Simulation summary

Compound	Symmetry	Case	Functional	Remark	Result
the reaction Al(CH3)3Br* + TiBr3* → Al(CH3)2Br* + Ti(CH3)Br3* on Al-terminated γ-TiAl(110)	-	-	rev-vdW-DF2	this method puts whole depositions too far uphill	ΔrE for separately adsorbed species -0.81 eV
CuAl	C2/m	interstitial Al, cell with β = 125°	r2SCAN + transition-state theory with r2SCAN vibrations	this method missed its lab check on diffusion in compounds; its lowest form is Al on Cu's site plus Cu interstitial	lg D of the migrating defect in the [001] direction (c axis), D in cm² s⁻¹, 300 °C -12.0
Au (FCC) Sigma 13 (431) STGB with tilt axis [-111]	-	-	RPBE	not checked against measurements; may depend on the cell's size	interfacial work of separation 0.98 J m⁻²
reaction Cu(P(CH3)3)Cp(g) + 9/2 [AlH(CH3)2]2(g) → CuAl2(s) + AlCp(g) + 6 Al(CH3)3(g) + P(CH3)3(g) + 9/2 H2(g)	-	-	r2SCAN+rVV10//rev-vdW-DF2	this method missed its lab check, putting depositions too far uphill	ΔE_elec of reaction 3.50 eV; reaction Gibbs energy at 200 °C with all gaseous species at partial pressures of 1 bar -1.56 eV; reaction Gibbs energy at 300 °C with all gaseous species at partial pressures of 1 bar -2.51 eV; reaction Gibbs energy at 400 °C with all gaseous species at partial pressures of 1 bar -3.47 eV
Ti(0001) slab with a single Mg-for-Ti substitution at 2.2 Å depth	-	-	BEEF-vdW on rescaled rev-vdW-DF2 geometries	the same calculation in rev-vdW-DF2 missed its lab check on pure metals; magnetic, but relaxed without spin; reference state: magnetic, but relaxed without spin	energy change on moving the impurity to this site from an equivalent site 4.5 Å below the surface 0.27 eV
Σ3 (111)[1-10] symmetric tilt CSL boundary in CsCl-type IrAl with Al substituted by W	-	one segregated atom for every 0.62 nm² of boundary	r2SCAN meta-GGA	not checked against measurements	solute segregation energy to the energetically preferred site from a substitutional site in bulk IrAl (negative if bound) -2.98 eV
single Al atom on freestanding 1H-MoTe₂ monolayer with one Te vacancy in the top Te layer	-	at the top of the penetration barrier	r2SCAN+rVV10	-	sheet deformation energy 2.59 eV
amorphous InGaZnO4 of low density (4.75 g/cm³)	-	Ga atom (bonded to 4 O; 3.90 Å from the defect) at an O vacancy holding one H (charge -1; as H on metal; the missing O was bonded to 1 In and 2 Ga; nearest metals Ga at 1.6 Å, Ga at 1.8 Å, In at 2.3 Å, Zn at 3.2 Å and Zn at 3.2 Å)	r2SCAN meta-GGA	not checked against measurements; a learned potential made the glass; metals trap two of the electrons, and in HSE06 such forms are almost never as stable as charge +1; without the cell's charged background, about 0.2 eV higher per unit of positive charge; with the core hole its sign may differ	ΔEB(Ga 1s, initial state) with respect to the pristine-film Ga average -0.17 eV; initial-state Ga 1s core-level shift (CLS) from the same atom's binding energy in the pristine structure -0.01 eV
an isolated pair of neutral O and Os atoms	-	lowest electronic state found	scalar-relativistic r2SCAN	-	energy of the highest occupied orbital at an internuclear distance of 0.2 Å -5.31 eV; energy of the highest occupied orbital at an internuclear distance of 0.25 Å -5.32 eV; energy of the highest occupied orbital at an internuclear distance of 0.3 Å -4.90 eV; energy of the highest occupied orbital at an internuclear distance of 0.35 Å -4.44 eV; energy of the highest occupied orbital at an internuclear distance of 0.4 Å -4.24 eV; energy of the highest occupied orbital at an internuclear distance of 0.45 Å -4.08 eV
N₂OSi₂	Cmc2₁	W_Si	HSE06 hybrid DFT	spin-orbit coupling matters here, and is left out; less sure for a partly filled d or f shell; the host's gap may be too narrow	(+2/+1) double donor level above the valence band 1.54 eV; (+2/+1) double donor level below the conduction band 5.05 eV; (+1/0) donor level above the valence band 3.00 eV; (+1/0) donor level below the conduction band 3.59 eV
CH₃C(O)CHCHCHCH on Rh(111)	-	-	RPBE//rev-vdW-DF2	the same calculation in rev-vdW-DF2 missed its lab check	ΔE_form with CH₄, H₂O and H₂ gases as the energy reference 7.57 eV
the Σ25 (710)[001] symmetric tilt grain boundary in fcc Al	-	-	r2SCAN meta-GGA	-	distance from the center of the largest interstitial hole to the nearest nucleus 2.46 angstrom